Computed values

antifluorite Na2O, at 300 kelvin / r2SCAN / cutoff frequency for 50% of the phonon heat transport in 100 nm grains: 141 1/cm / cutoff frequency for 90% of the phonon heat transport in 100 nm grains: 240 1/cm
Sr4BiNTe in I4mm, #107, at 300 kelvin / r²SCAN+rVV10 / cutoff frequency for 50% of the phonon heat transport in 100 nm grains: 52 1/cm / cutoff frequency for 90% of the phonon heat transport in 100 nm grains: 326 1/cm
Ca5Sb2Te2 in Cmce, at 300 K / r²SCAN+rVV10 / cutoff frequency for 50% of the phonon heat transport in 100 nm grains: 44 1/cm / cutoff frequency for 90% of the phonon heat transport in 100 nm grains: 134 1/cm
antifluorite Na2Se in Fm-3m, at 300 K / r²SCAN+rVV10 / cutoff frequency for 50% of the phonon heat transport in 100 nm grains: 82 1/cm / cutoff frequency for 90% of the phonon heat transport in 100 nm grains: 165 1/cm
rock-salt MnTe in Fm-3m, at 300 K / r²SCAN+rVV10 / cutoff frequency for 50% of the phonon heat transport in 100 nm grains: 62 1/cm / cutoff frequency for 90% of the phonon heat transport in 100 nm grains: 105 1/cm
Ca3YAs3 in P2_13, #198, at 600 kelvin / r2SCAN / cutoff frequency for 50% of the phonon heat transport in 100 nm grains: 57 1/cm / cutoff frequency for 90% of the phonon heat transport in 100 nm grains: 172 1/cm
InPSe3S in P1, #1, at 600 kelvin / r²SCAN+rVV10 / cutoff frequency for 50% of the phonon heat transport in 100 nm grains: 34 1/cm / cutoff frequency for 90% of the phonon heat transport in 100 nm grains: 61 1/cm
CeOCl in P4/nmm, #129, at 300 kelvin / r²SCAN+U / cutoff frequency for 50% of the phonon heat transport in 100 nm grains: 93 1/cm / cutoff frequency for 90% of the phonon heat transport in 100 nm grains: 360 1/cm
Mg2TeSe in R3m, #160, at 300 kelvin / r²SCAN+rVV10 / cutoff frequency for 50% of the phonon heat transport in 100 nm grains: 58 1/cm / cutoff frequency for 90% of the phonon heat transport in 100 nm grains: 100 1/cm
Ba8SrSb6 in R-3, #148, at 300 kelvin / r²SCAN+rVV10 / cutoff frequency for 50% of the phonon heat transport in 100 nm grains: 31 1/cm / cutoff frequency for 90% of the phonon heat transport in 100 nm grains: 93 1/cm
ThWO4(TeO3) in P2_1/c, #14, at 300 kelvin / r2SCAN / cutoff frequency for 50% of the phonon heat transport in 100 nm grains: 71 1/cm / cutoff frequency for 90% of the phonon heat transport in 100 nm grains: 367 1/cm
Mg2TaVO6 in R3, #146, at 600 kelvin / r²SCAN+U / cutoff frequency for 50% of the phonon heat transport in 100 nm grains: 79 1/cm / cutoff frequency for 90% of the phonon heat transport in 100 nm grains: 293 1/cm
AlCrSe3 in Pnma, #62, at 300 kelvin / r2SCAN / cutoff frequency for 50% of the phonon heat transport in 100 nm grains: 68 1/cm / cutoff frequency for 90% of the phonon heat transport in 100 nm grains: 119 1/cm
Ca6TeSe5 in C2/m, #12, at 600 kelvin / r²SCAN+rVV10 / cutoff frequency for 50% of the phonon heat transport in 100 nm grains: 72 1/cm / cutoff frequency for 90% of the phonon heat transport in 100 nm grains: 129 1/cm
Cd2SnSiAs4 in I-4, #82, at 300 kelvin / r²SCAN+rVV10 / cutoff frequency for 50% of the phonon heat transport in 100 nm grains: 46 1/cm / cutoff frequency for 90% of the phonon heat transport in 100 nm grains: 107 1/cm
Al3BC3 in P6_3cm, #185, at 600 kelvin / r2SCAN / cutoff frequency for 50% of the phonon heat transport in 100 nm grains: 135 1/cm / cutoff frequency for 90% of the phonon heat transport in 100 nm grains: 341 1/cm
AgZnAsS3 in Cc, #9, at 300 kelvin / r2SCAN / cutoff frequency for 50% of the phonon heat transport in 100 nm grains: 34 1/cm / cutoff frequency for 90% of the phonon heat transport in 100 nm grains: 129 1/cm
LiGaGeO4 in R-3, at 300 K / r2SCAN / cutoff frequency for 50% of the phonon heat transport in 100 nm grains: 61 1/cm / cutoff frequency for 90% of the phonon heat transport in 100 nm grains: 184 1/cm
HfTeO5 in C2/c, #15, at 300 kelvin / r2SCAN / cutoff frequency for 50% of the phonon heat transport in 100 nm grains: 107 1/cm / cutoff frequency for 90% of the phonon heat transport in 100 nm grains: 231 1/cm
Cr(SO4)F in C2/c, at 600 K / r²SCAN+U / cutoff frequency for 50% of the phonon heat transport in 100 nm grains: 98 1/cm / cutoff frequency for 90% of the phonon heat transport in 100 nm grains: 408 1/cm
Cu2S in P4_32_12, #96, at 300 kelvin / r2SCAN / cutoff frequency for 50% of the phonon heat transport in 100 nm grains: 43 1/cm / cutoff frequency for 90% of the phonon heat transport in 100 nm grains: 116 1/cm
Ca3C3Se in P-6m2, #187, at 300 kelvin / r2SCAN / cutoff frequency for 50% of the phonon heat transport in 100 nm grains: 93 1/cm / cutoff frequency for 90% of the phonon heat transport in 100 nm grains: 252 1/cm
Ca3SeO6 in R-3, #148, at 300 kelvin / r2SCAN / cutoff frequency for 50% of the phonon heat transport in 100 nm grains: 92 1/cm / cutoff frequency for 90% of the phonon heat transport in 100 nm grains: 186 1/cm
GaAlF6 in R-3, #148, at 300 kelvin / r2SCAN / cutoff frequency for 50% of the phonon heat transport in 100 nm grains: 114 1/cm / cutoff frequency for 90% of the phonon heat transport in 100 nm grains: 307 1/cm
Cu2GaBSe4 in I-4, #82, at 300 kelvin / r2SCAN / cutoff frequency for 50% of the phonon heat transport in 100 nm grains: 50 1/cm / cutoff frequency for 90% of the phonon heat transport in 100 nm grains: 104 1/cm
RbDyO2 in R-3m, #166, at 600 kelvin / r2SCAN / cutoff frequency for 50% of the phonon heat transport in 100 nm grains: 90 1/cm / cutoff frequency for 90% of the phonon heat transport in 100 nm grains: 179 1/cm
AlVO4 in Cmcm, #63, at 600 kelvin / r2SCAN / cutoff frequency for 50% of the phonon heat transport in 100 nm grains: 143 1/cm / cutoff frequency for 90% of the phonon heat transport in 100 nm grains: 354 1/cm
tetragonal spinel Zn2GeO4, at 600 kelvin / r2SCAN / cutoff frequency for 50% of the phonon heat transport in 100 nm grains: 68 1/cm / cutoff frequency for 90% of the phonon heat transport in 100 nm grains: 177 1/cm
In4Se3S in P63mc, at 600 K / r²SCAN+rVV10 / cutoff frequency for 50% of the phonon heat transport in 100 nm grains: 49 1/cm / cutoff frequency for 90% of the phonon heat transport in 100 nm grains: 83 1/cm
SrMgCoF6 in P-31c, #163, at 300 kelvin / r²SCAN+U / cutoff frequency for 50% of the phonon heat transport in 100 nm grains: 64 1/cm / cutoff frequency for 90% of the phonon heat transport in 100 nm grains: 164 1/cm
Co2MnSe4 in C2/m, #12, at 600 kelvin / r2SCAN / cutoff frequency for 50% of the phonon heat transport in 100 nm grains: 73 1/cm / cutoff frequency for 90% of the phonon heat transport in 100 nm grains: 146 1/cm
Cu2BeSiSe4 in I-42m, at 300 K / r2SCAN / cutoff frequency for 50% of the phonon heat transport in 100 nm grains: 60 1/cm / cutoff frequency for 90% of the phonon heat transport in 100 nm grains: 118 1/cm